{"compound": "Fr2Ni3Se4", "space_group": "Fmmm", "method": "r²SCAN+rVV10", "energy separation ΔE to the next valence band [eV]": 0.18}
{"compound": "Mg6SnBi2", "space_group": "Immm", "method": "r²SCAN+rVV10", "remark": "elastically unstable", "volumetric mass density [g cm⁻³]": 4.55}
{"compound": "Rb2LiUCl6", "space_group": "Fm-3m", "method": "hybrid DFT (HSE06)", "calculated band gap [eV]": 2.93}
{"compound": "LiBa2CuAs2", "space_group": "P-6m2", "method": "r²SCAN+rVV10", "Ba quadrupolar coupling magnitude [MHz]": 31.8, "highest-frequency Ba NQR line [MHz]": 15.9, "main component Vzz of the EFG tensor at Cu [×10²¹ V/m²]": 9.77, "quadrupole asymmetry parameter for copper": 0.00, "Cu quadrupolar coupling magnitude [MHz]": 52.0, "highest-frequency Cu NQR line [MHz]": 26.0}
{"compound": "TaIr4Al3", "space_group": "P4/mmm", "method": "DFT (r2SCAN)", "DOS at EF with SOC [per eV per atom]": 0.21, "atomisation energy per atom including spin-orbit effects [eV/atom]": 6.44}
{"compound": "SrMgAsF", "space_group": "P4/nmm", "method": "DFT (r2SCAN)", "pressure derivative of the band gap [meV/GPa]": -3.0, "calculated band gap volume deformation potential [eV]": 0.16, "calculated dE_g^dir/d ln V [eV]": 0.18, "hydrostatic bulk modulus [GPa]": 52.0}
{"compound": "Ca2PtZn", "space_group": "P21/m", "method": "DFT (r2SCAN)", "3d-projected local density of states at the Fermi level per eV per calcium atom": 0.45, "5d-projected local density of states at the Fermi level per eV per platinum atom": 0.15, "3d-projected local density of states at the Fermi level per eV per zinc atom": 0.006}
{"compound": "Sc3NbN4", "space_group": "Cmmm", "method": "DFT (r2SCAN)", "3d-projected local density of states at the Fermi level per eV per scandium atom": 0.22, "4d-projected local density of states at the Fermi level per eV per niobium atom": 0.77, "2p-projected local density of states at the Fermi level per eV per nitrogen atom": 0.095}